{"formula": "Cu₂Al₂S₃Te", "sg": "C2", "xc": "MS2", "calculated band gap [eV]": 1.49}
{"formula": "HfSn₂PtSe₈", "sg": "Cm", "xc": "rVV10", "remark": "doubtful: the gap is so narrow that the bands may be crossed or inverted", "calculated band gap [eV]": 0.04}
{"formula": "FeCo₅", "sg": "P3̄m1", "xc": "HSE06", "calculated band gap [eV]": 0.00}
{"formula": "Sc₄Ge₂O", "sg": "I4/mmm", "case": "(1 0 0) face, 8.3-Å-thick slab", "xc": "LDA", "calculated band gap [eV]": 0.00}
{"formula": "Ru₂Pt₃", "sg": "R3̄m", "case": "(101̄1) face, 4.7-Å-thick slab", "xc": "HSE06", "calculated band gap [eV]": 0.00}
{"formula": "Hf₅Te₄", "sg": "I4/m", "case": "(1 0 1) face, 10.5-Å-thick slab", "xc": "HSE06", "calculated band gap [eV]": 0.00}
{"formula": "Rh₂ZnGe", "sg": "P4/mmm", "case": "(1 1 0) face, 4.2-Å-thick slab", "xc": "HSE06", "calculated band gap [eV]": 0.00}
{"formula": "TaCuZn2", "sg": "P4mm", "case": "(110) surface, 5.9 Å film", "xc": "vdW-DF-cx", "calculated band gap [eV]": 0.00}
{"formula": "Y3ScIn4", "sg": "P4/mmm", "case": "(110) surface, 12.9 Å film", "xc": "r2SCAN", "calculated band gap [eV]": 0.00}
{"formula": "ReFeP", "sg": "Pnma", "case": "(0 1 0) face, 7.5-Å-thick slab", "xc": "HSE06", "calculated band gap [eV]": 0.00}
{"formula": "In₆CPN", "sg": "P1̄", "xc": "r2SCAN+D4", "calculated band gap [eV]": 0.00}
{"formula": "PdAg₂", "sg": "I4/mmm", "case": "(0 0 1) face, 11.8-Å-thick slab", "xc": "HSE06", "calculated band gap [eV]": 0.00}
{"formula": "InAl₄P₄Sb", "sg": "Imm2", "xc": "M08-SO", "calculated band gap [eV]": 2.40}
{"formula": "Fe₇Ni₂", "case": "(0001)-oriented film, parent-cubic {111} orientation, thickness of about 7 Å, with replacement of the outermost iron by cobalt", "xc": "optPBE-vdW", "calculated band gap [eV]": 0.00}
{"formula": "UCoAs₂", "sg": "P4/nmm", "case": "(1 0 0) face, 3.9-Å-thick slab", "xc": "r2SCAN", "calculated band gap [eV]": 0.00}
{"formula": "Nb2Ni2GeSi", "sg": "Pmc21", "case": "(010) surface, 7.1 Å film", "xc": "PBEsol", "calculated band gap [eV]": 0.00}